Calculated properties

| crystal | symmetry | theory | formation energy per atom [eV per atom] |
|---|---|---|---|
| Ga2AsN | Cm | PBEsol | -0.29 |
| MnCoNi6 | P4/mmm | PBEsol | -0.03 |